Computed values

SrCa$_5$Br$_{12}$ [C2/m] by r2SCAN+rVV10 → nearest neighbours (Ca–Br) 2.89 Å, nearest neighbours (Sr–Br) 3.03 Å
Th$_3$Ni$_3$Sn$_4$ [I$\bar{4}$3d] by r²SCAN → nearest neighbours (Ni–Sn) 2.67 Å, nearest neighbours (Th–Ni) 2.96 Å
La$_2$Mg$_4$IrPt [Amm2] by r²SCAN → nearest neighbours (Mg–Ir) 2.76 Å, nearest neighbours (Mg–Pt) 2.78 Å, nearest neighbours (La–Pt) 3.00 Å, nearest neighbours (La–Ir) 3.02 Å
lithium zirconium chloride (Li$_2$ZrCl$_6$) [R$\bar{3}$] by r2SCAN+rVV10 → nearest neighbours (Zr–Cl) 2.48 Å, nearest neighbours (Li–Cl) 2.55 Å
Am$_3$TaO$_6$ [P2$_1$/c] by r²SCAN → nearest neighbours (Ta–O) 2.00 Å, nearest neighbours (Am–O) 2.37 Å
C$_{13}$H$_{12}$CrO$_5$ [P$\bar{1}$] by r2SCAN+rVV10 → nearest neighbours (H–C) 1.08 Å, nearest neighbours (C–O) 1.16 Å, nearest neighbours (C–C) 1.40 Å, nearest neighbours (Cr–C) 1.81 Å
ordered Sr$_{1.5}$Ca$_{1.5}$Pd$_2$ [Amm2] by r²SCAN → nearest neighbours (Pd–Pd) 2.78 Å, nearest neighbours (Ca–Pd) 3.09 Å, nearest neighbours (Sr–Pd) 3.09 Å
NbRh$_7$ [Fm$\bar{3}$m] by r²SCAN → nearest neighbours (Nb–Rh) 2.71 Å, nearest neighbours (Rh–Rh) 2.71 Å
LaAu$_3$Al$_2$ [Cmcm] by r²SCAN → nearest neighbours (Au–Al) 2.51 Å, nearest neighbours (La–Au) 3.22 Å
tungsten ditelluride (WTe$_2$) [R3m] by r2SCAN+rVV10 → nearest neighbours (W–Te) 2.72 Å
InCrUO6 [P-31c] by r2SCAN+U → nearest neighbours (Cr–O) 1.99 Å, nearest neighbours (U–O) 2.10 Å, nearest neighbours (In–O) 2.15 Å
ilmenite cobalt titanate by r2SCAN+U → nearest neighbours (Ti–O) 1.88 Å, nearest neighbours (Co–O) 2.05 Å
BaPtPuS$_3$ [Cmcm] by r²SCAN → nearest neighbours (Pt–S) 2.42 Å, nearest neighbours (Pu–S) 2.72 Å, nearest neighbours (Ba–S) 3.12 Å
Rb$_2$MoBrCl$_6$ [P1] by r2SCAN+U+rVV10 → nearest neighbours (Mo–Cl) 2.35 Å, nearest neighbours (Br–Cl) 2.94 Å, nearest neighbours (Rb–Cl) 3.27 Å
Mg$_2$CrV$_3$O$_8$ [R$\bar{3}$] by r2SCAN+U → nearest neighbours (Mg–O) 1.96 Å, nearest neighbours (Cr–O) 2.00 Å, nearest neighbours (V–O) 2.00 Å
Ca$_2$Ag$_3$Zn$_4$ [Fmmm] by r²SCAN → nearest neighbours (Zn–Zn) 2.63 Å, nearest neighbours (Ag–Ag) 2.70 Å, nearest neighbours (Ca–Zn) 3.12 Å